otherwise H-terminated Si(001)-(2×1) with nonrebonded SB steps, reaction GeCl4(g) → GeCl3* + Cl* (dissociative adsorption) at two neighbouring atoms of a step's edge (bare Si and bare Si), 4.73 nm² supercell by r2SCAN+rVV10 → Ge-Si bond length of the newly formed bond in the product 2.43 Å, Cl-Si bond length of the newly formed bond in the product 2.08 Å